We ran DFT-r2SCAN on CoIrTi4 in P4/mmm and found that its density of states within about 0.2 eV of the Fermi energy is 0.582 states/eV per atom, its degree of spin polarisation around E_F is 3.55 % and its highest spin moment of any atom is 1.227 Bohr magnetons. When a Rh_Cu center (site 1 of 2) in kesterite Cu2GeS4Zn (on 1 of 10 sublattice sites) is calculated with r²SCAN+D3(BJ), the total magnetic moment per cell is 2 Bohr magnetons and the highest spin moment of any atom is 1.135 Bohr magnetons. When Bi substituting for Sb in Ca2Pd6Sb3 in P31m (1 in 9) is calculated with r²SCAN+SOC (remark: doubtful: it includes the strain energy of another functional's geometry), the substitutional energy is 0.92 eV. When a 2D slab of Mn2S6Ta in C2/m (2L) is calculated with rVV10 (remark: doubtful: the k-mesh, or the interpolation on it, may be too coarse), the total magnetic moment per atom is 0.58 Bohr magnetons per atom.